Ta2RuPt [I4/mmm, No. 139] was studied in DFT-HSE06, where its mean density of states in a window of roughly ±0.4 eV centred on E_F equals 0.584 states/eV per atom. W substituting for Mo (next to 12 Al) in Mo2NiAl5 [P4/mmm] (1 in 8) was studied in DFT-PBEsol, where its mean density of states in a window of roughly ±0.4 eV centred on E_F equals 0.661 states/eV per atom, its electron spin polarization in an energy window around E_F equals -2.33 %, its cell spin magnetic moment equals 0.295 Bohr magnetons and its largest single-site spin moment (m_max) equals 0.049 Bohr magnetons. Within DFT-r2SCAN, a Rh-for-Co substitution in CaCo2SiP [I4mm, No. 107] (substitution level 1/10) is found to have a mean density of states in a window of roughly ±0.4 eV centred on E_F of 0.551 states/eV per atom. Within DFT-r2SCAN, MgLa2Co2 [P4/mbm] is found to have a mean density of states in a window of roughly ±0.4 eV centred on E_F of 1.165 states/eV per atom.